Computed values

We ran DFT (r2SCAN) on Ca2SF2 in P-3m1, #164 and found that its net magnetic moment μ is 0.00 μB per atom.

We ran DFT (r2SCAN) on Cs2MnS2 in Ibam and found that its net magnetic moment μ is 0.00 μB per atom.

When Mg2ZnO3 in P-3m1, #164 is calculated with DFT (r2SCAN), the net magnetic moment μ is 0.00 μB per atom.

We ran r2SCAN+U on FePO4 in Cmcm and found that its net magnetic moment μ is 0.00 μB per atom.

When matlockite-type SrClF in P4/nmm, #129 is calculated with DFT (r2SCAN), the net magnetic moment μ is 0.00 μB per atom.

When Dy5Se7 in C2/m, #12 is calculated with DFT (r2SCAN) (remark: 4f moments left out), the net magnetic moment μ is 0.00 μB per atom.

We ran r2SCAN+D4 on GeSiTe3 in P2_1/c, #14 and found that its net magnetic moment μ is 0.00 μB per atom.

When Ho3As2S in Immm, #71 is calculated with DFT (r2SCAN) (remark: 4f moments left out), the net magnetic moment μ is 0.00 μB per atom.

When HgAl2S4 in I-4 is calculated with r2SCAN+rVV10, the net magnetic moment μ is 0.00 μB per atom.

We ran DFT (r2SCAN) on Heusler Ni2MnGe and found that its net magnetic moment μ is 1.09 μB per atom.

We ran DFT (r2SCAN) on Mg3Ir2P2 in Immm and found that its net magnetic moment μ is 0.00 μB per atom.

When Li2SrGeS4 in I-42m, #121 is calculated with DFT (r2SCAN), the net magnetic moment μ is 0.00 μB per atom.